formula; space group; case; theory; result
LaScIr₂; Fm-3m, No. 225; -; r2SCAN; "density ρ 11.83 g/cm³; cohesive energy of the solid 6.22 eV per atom; electronic density of states at the Fermi level N(EF) 0.43 per eV per atom"
CsICl₄; C2/c, No. 15; -; r2SCAN+rVV10; heat of formation -1.10 eV per atom
Al₂GeSiS₂; P2₁/m, No. 11; -; r2SCAN; electron effective mass m* 0.69 mₑ
LiMg₂Pt₂Sb₂; P-4m2, No. 115; -; r2SCAN; volume 18.6 A^3/atom
CuInSnS4; Imma; temperature: 300; Boltzmann equation in PET-MAD, on a structure that the potential relaxed and DFT didn't; "directionally averaged lattice contribution to the thermal conductivity at room temperature (MLFF + BTE) 3.24 W m-1 K-1; MLIP-BTE lattice thermal conductivity κL in the best-conducting direction at room temperature 3.71 W m-1 K-1; lattice thermal conductivity along the least conductive direction at room temperature (BTE, machine-learned potential) 2.80 W m-1 K-1; max/min LTC anisotropy at room temperature (MLIP-BTE) 1.33; mean phonon thermal conductivity κph at room temperature for isotopically pure material (Boltzmann transport, machine-learned force field) 3.25 W m-1 K-1; mean frequency-normalised phonon linewidth at room temperature from MLIP-based Boltzmann transport 3.2 %"
ScPd₅H₄; C2, No. 5; -; r2SCAN; volume 10.8 A^3/atom
LaNiAsN; P4/nmm, No. 129; -; r2SCAN; "electrical resistivity due to phonon scattering at room temperature in the direction of highest conductivity, calculated with r²SCAN 35.24 uOhm cm; resistivity anisotropy ρ_max/ρ_min (r2SCAN) 2.45; electrical resistivity due to phonon scattering at 77 K, calculated with Ziman's formula and the r2SCAN functional 6.10 uOhm cm; phonon-limited temperature coefficient of resistivity α (300 K) 0.38 % per K; Drude relaxation time at room temperature (r2SCAN) 9.9 fs; ħω_p (r²SCAN) 3.35 eV"
Ca₃Al₄Si₄; Immm, No. 71; -; r2SCAN, from the optical spectrum; free-carrier plasma energy 4.53 eV
YNiSi; P-6m2; -; r2SCAN; heat of formation -0.81 eV per atom
Li4Al3Si3O12Cl; P-43n; -; HSE06, on the structure from r2SCAN+rVV10; ε∞ (HSE06) 2.32
Sc₃PdC₄; Immm, No. 71; -; r2SCAN; net magnetization 0.00 μB per atom
RbLiTiO3; Cmcm; -; PBEsol; heat of formation -2.56 eV per atom
K2Ba; P63/mmc; -; r2SCAN; volume 71.9 A^3/atom
Ba₂Mg₄Cu₁₁; P-3m1, No. 164; -; r2SCAN; volume 20.6 A^3/atom
Pd₇Be; R3, No. 146; -; r2SCAN; "ΔE vs. competing phases 91 meV/atom; electronic density of states at the Fermi level N(EF) 1.19 per eV per atom"
Li(NH₃)I; Cmc2₁, No. 36; -; vdW-DF3-opt2; "density ρ 2.65 g/cm³; ΔE vs. competing phases -56 meV/atom"